Formula, System, Method, Remark, Result
gas-phase reaction AlH2(iBu) → AlH3 + Me2C=CH2, -, ωB97M-V//PBE0-D3(BJ), this method missed its lab check; the saddle lies below the separated products, "ΔH^‡(298 K), single step 93.5 kJ/mol; Gibbs free energy of activation at 298 K and 1 bar (one step) 98 kJ/mol; Gibbs free energy of activation at 500 K and 1 bar (one step) 101 kJ/mol; Gibbs free energy of activation at 700 K and 1 bar (one step) 103 kJ/mol"
gas-phase reaction SnH3(hmds) → SnH2 + SiMe3(NHSiMe3), hmds: bis(trimethylsilyl)amido, ωB97M-V//PBE0-D3(BJ), not checked against measurements, "ΔH^‡(298 K), single step 203.4 kJ/mol; Gibbs free energy of activation at 298 K and 1 bar (one step) 204 kJ/mol; Gibbs free energy of activation at 500 K and 1 bar (one step) 205 kJ/mol; Gibbs free energy of activation at 700 K and 1 bar (one step) 206 kJ/mol"
gas-phase reaction NbO(NMe2)3 → Nb(O)H(NMe2)2 + MeN=CH2, -, CCSD(T)//PBE0-D3(BJ), not checked against measurements, "ΔH^‡(298 K), single step 189.3 kJ/mol"
gas-phase reaction MoOF4 + SiH(OSiH3)3 → MoH(OSi(OSiH3)3)F4, second reactant: a molecular model of a hydride; surface modeled: silica, r²SCAN-D4//ωB97X-D3(BJ), not checked against measurements, enthalpy of the singlet transition state relative to the separated reactants at 298 K 101.3 kJ/mol
gas-phase reaction V(NiPr2)4 → V(NHiPr)(NiPr2)3 + propene, -, ωB97M(2)//PBE0-D3(BJ), not checked against measurements, "ΔH^‡(298 K), single step 296.7 kJ/mol"
silyl-transfer reaction AlCl₃ + SiH₄ → Al(SiH₃)Cl₂ + HCl in the gas phase, -, CCSD(T)//ωB97X-D3(BJ), not checked against measurements, enthalpy of the singlet transition state relative to the separated reactants at 298 K 167.7 kJ/mol
gas-phase reaction HMe-amd → CH3NC(CH3)NCH2 + H2, "HMe-amd: N,N'-dimethylacetamidine", PBE0-D3(BJ), the same calculation in ωB97M-V missed its lab check on main-group barriers, "ΔH‡_298 (single step) 308.3 kJ/mol; entropy change on activation at 298 K and 1 bar, one step -17 J/(mol K)"
gas-phase reaction SiF3(NiPr2) → SiF3(NHiPr) + propene, -, CCSD(T)//PBE0-D3(BJ), not checked against measurements, "ΔH^‡(298 K), single step 293.9 kJ/mol"